First-principles data

## IrSi growth on Si-terminated IrSi(011) (unit cell with b < a < c) by thermal ALD with IrCl(CO)₃ dosed first and Si₂H₆ second, doses: 10 Pa for 2 s then 100 Pa for 10 s, with 5 s purges
a mean-field microkinetic model on rev-vdW-DF2 (worse than guessing on published processes) results
remark: this model missed its lab check; growth from the precursor alone may be false; the model has no sink for the precursor's carbon, so any that stays limits growth; some by-products' volatility is assumed; self-limited growth, off the film's composition
net growth per cycle of iridium at a deposition temperature of 300 °C: 7.6 atoms/nm²
net growth per cycle of silicon at a deposition temperature of 300 °C: 13 atoms/nm²

## iridium thermal ALD on the Ir(111) surface by alternating IrCl₃ and Si₂H₆ pulses, doses: 10 Pa for 2 s then 100 Pa for 10 s, with 5 s purges
a mean-field microkinetic model on rev-vdW-DF2 (worse than guessing on published processes) results
remark: this model missed its lab check; some by-products' volatility is assumed; by-products leave only because the model's crowding weakens their binding; unlimited, CVD-like growth from an endless supply of gas; growth may be false, as a reactant would probably just condense
net growth per cycle of iridium at a deposition temperature of 300 °C: 39 atoms/nm²
net growth per cycle of iridium at a deposition temperature of 400 °C: 1700 atoms/nm²